Crystal	Symmetry	System	Functional	Surface formation energy [J m⁻²]
Mg6Ir	Cmcm	(110)-oriented surface, Mg termination above 2 Mg	r2SCAN	0.9